Calculated properties

Crystal & Symmetry & Method & Mean nearest-neighbour (NN) distance of arsenic for a coordination number of 4 [Å] \\
\hline
Ga3AlAs4 & Pm & r2SCAN meta-GGA & 2.455 \\